Calculated properties

The etch step (*Si)SiI3 → *SiI + SiI2(g) (SiI2 leaving) on H-Si(111) surface with each top Si atom singly terminated (A_cell = 1.15 nm²) was studied in transition-state theory on HSE06-D3(BJ)//r²SCAN+rVV10 (remark: r2SCAN+rVV10 missed its lab check on barriers), where its log10 of the first-order rate constant (s⁻¹) for crossing the reaction barrier at 25 °C equals -12.5, its log10 of the first-order rate constant (s⁻¹) for crossing the reaction barrier at 250 °C equals -1.6 and its log10 of the first-order rate constant (s⁻¹) for crossing the reaction barrier at 600 °C equals 4.3. the gas-phase dissociative ionization e⁻ + AlMe(NEtMe) → AlMe⁺ + NEtMe + 2 e⁻ was studied in B2GP-PLYP-D3(BJ)//ωB97X-D3(BJ) (remark: not checked against measurements), where its 0 K thermochemical limit for the reaction equals 10.08 eV. The reaction As-Se + H2O → As-OH + H-Se of one molecule with one As-Se bond in amorphous As2Se3 (at one 2.4 Å bond picked for a low transition state and for a low product, with the attacked As bonded to 3 Se, and the leaving Se to 2 As at an angle of 86° to the bond) was studied in PBE0-D3(BJ) on r²SCAN+rVV10 geometries (remark: not checked against measurements; a learned potential made the glass), where its energy of the molecular precursor state relative to the gas-phase molecule plus the empty glass equals 0.69 eV. The band of the symmetric C-H stretch of CH3 bonded to O (3 modes per cell) at the reacting site after the step N-H* + Hf(OMe)4 → N-Hf(OMe)3* + MeOH on β-Si3N4(0001) with 6.0 NH2 and 6.0 NH per nm² (1.5 nm² cell) was studied in DFT-PBEsol (remark: not checked against measurements; the product may have lower forms; rough, from few k-points), where its IR intensity per cell summed over both in-plane directions equals 410 km/mol. The reaction O-[C3H7Cl2Si]* + HfCp(NMe2)3 → O-Hf(C5H5)(NMe2)2* + [C3H7Cl2Si]NMe2* (HfCp(NMe2)3 = (cyclopentadienyl)tris(dimethylamido)hafnium) at a full inhibitor layer of trichloro(propyl)silane (bound by Si(nPr)Cl3 + H* → SiC3H7Cl2* + HCl; 2.5 per nm²), less one molecule per cell, on non-crystalline HfO2 with 6.7 surface OH groups per square nanometer (in-plane cell area 1.19 nm²) was studied in r²SCAN+rVV10 (remark: one patch of a glass that a learned potential made), where its TS bond length of the reacting Si–N pair equals 1.83 Å, its TS bond length of the reacting Hf–O pair equals 2.19 Å, its TS bond length of the reacting Si–O pair equals 2.46 Å and its TS bond length of the reacting Hf–N pair equals 2.51 Å. the third intermediate in the aqueous oxidation of the Si-Sn bond of SiF3-SnH3 (a cluster model of SiGeSn) by HO2⁻ (3 further explicit waters, etchant at 1 mol/L, multistep oxidation; at this point: with the bond broken and a new group on the center) was studied in ωB97M-V/SMD//B3LYP-D4, where its charge of the central Si in Knizia's intrinsic atomic orbital scheme equals 2.04 e and its net atomic charge of the leaving Sn from IAO population analysis equals -0.18 e. Ta(NtBu)(NEt2)3 adsorbed on bare cubic TaN(100), distorted (coverage 0.43 per nm², intact) was studied in r²SCAN+rVV10 (remark: the thin slab distorts; the surface is metastable, as it has a lower form), where its E_def(surface) equals 1.33 eV, its adsorbate preparation energy equals 5.37 eV, its interaction energy between the distorted adsorbate and distorted surface equals -10.57 eV and its change in nonlocal dispersion energy on adsorption equals -1.87 eV. the gas-phase dissociation CH2NHMe → NHMe + CH2 (parent molecule: methylaminomethyl radical) was studied in PBE0-D3(BJ)//ωB97X-D3(BJ) (remark: not checked against measurements), where its 0 K bond dissociation energy equals 4.22 eV. oxygen vacancy near the a-Al2O3/a-In3GaZn2O8 interface (1.4 Å into the amorphous Al2O3 from interface 2, total charge 0, reaction: the O vacancy + H2 → 2 H on its cations) was studied in RPBE (remark: one path at one site in one model; the reactants have a lower arrangement; not checked against measurements), where its IS energy referenced to the separated reactants, neutral site and gas-phase H2 equals 1.20 eV. A Ga atom (bonded to 5 O; 2.56 Å from the defect) at interstitial H (charge +1; as a hydroxyl; nearest metals Ga at 2.4 Å, In at 2.4 Å, Ga at 2.6 Å, Ga at 2.6 Å and In at 2.8 Å) in amorphous In-Ga mixed oxide with a molar In-to-Ga ratio of 2:1 was studied in DFT-r2SCAN (remark: such values missed their lab check; a learned potential made the glass; includes a lasting rearrangement of the glass), where its C_Q(⁷¹Ga) equals -17.2 MHz and its EFG asymmetry parameter η equals 0.87. Within r²SCAN ΔSCF on r²SCAN+rVV10 geometries, a surface N atom (bonded to 6 Ti; 2.3 Å below the surface's top heavy atom; one of 12 alike) of TiN(111), with a full layer of NH in the places of the next N (remark: its lab check passed, but had no case like this; an idealized termination) is found to have a N 1s core-electron binding energy (CEBE) from EF on a scale anchored to one measured line of 397.12 eV, a ΔBE(N 1s) vs. the substrate peak of -0.10 eV, an initial-state component of the N 1s binding energy shift with respect to the substrate line of -0.13 eV and a final-state contribution to the N 1s core-level shift relative to the substrate peak of 0.03 eV. Within rev-vdW-DF2//r²SCAN+rVV10, the reaction butanal → C4H7O* + H* (by C-H scission) on Mo(110) (clean surface) (in-plane cell area 1.12 nm²) (remark: r2SCAN+rVV10 missed its lab check on barriers) is found to have a transition-state energy relative to the adsorbed state of 0.26 eV and an energy of the transition state with respect to the separated reactants of -2.04 eV. N on O's site in amorphous InGaZnO4 of low density (5.53 g/cm³) (at an O site originally bonded to In at 2.13 Å, In at 2.16 Å, In at 2.22 Å, In at 2.34 Å) was studied in HISS (remark: a learned potential made the glass; not checked against measurements, and a related check on crystals missed; a single hole may be bound too weakly; one site in one model), where its donor ionization energy (0/1+) equals 1.52 eV, its Ec − ε(1-/0) equals 1.23 eV, its ε(0/1+) − Ev equals 1.77 eV and its acceptor ionization energy (1-/0) equals 2.07 eV. Al(CH3)3(ads) → Al(CH3)2(ads) + CH3(ads) on θ-CuAl2(001) (Al termination, CH3 precoverage 4.1 nm⁻²) (slab cell with a surface area of 1.46 nm²) was studied in harmonic transition-state theory on RPBE//rev-vdW-DF2 (remark: the surface itself rearranges; the saddle has no imaginary mode on a rigid slab; may be too fast, as any rise to the separated fragments isn't counted), where its log₁₀ of the forward rate constant kf (s⁻¹) at 200 °C equals 6.5, its log₁₀ of the forward rate constant kf (s⁻¹) at 300 °C equals 7.4 and its log₁₀ of the forward rate constant kf (s⁻¹) at 400 °C equals 8.0. the dissociation of adsorbed NHNH into adsorbed NHN and H on Ir(111) was studied in harmonic transition-state theory on RPBE//rev-vdW-DF2, where its log₁₀ of the forward rate constant kf (s⁻¹) at 200 °C equals 5.2, its log₁₀ of the forward rate constant kf (s⁻¹) at 300 °C equals 6.6, its log₁₀ of the forward rate constant kf (s⁻¹) at 400 °C equals 7.5, its log10 of the reverse rate constant in s⁻¹ at 300 °C, per site at unit coverages equals 4.3 and its log10 of the reaction probability per incident gas molecule at 300 °C equals -0.3. A surface O atom (bonded to Si, and to Si of the adsorbate; 0.4 Å below the adsorbate-free surface's top heavy atom) beside the adsorbed product of the step O-H* + SiMe2(NMe2)2 → O-SiMe(NMe2)2* + CH4 on non-crystalline SiO2 carrying 4.1 OH per nm² of surface (0.69 nm⁻² coverage) was studied in HSE06 ΔSCF on r²SCAN+rVV10 geometries (remark: its lab check passed, but had no case like this; one small patch, and a learned potential made the glass; the surface is metastable, as it has a lower form; the product may have lower forms), where its O 1s binding energy (referenced to the vacuum level of the adsorbate-free surface, calibrated to one measured line) equals 537.70 eV and its ΔBE(O 1s) vs. the substrate peak equals -0.47 eV.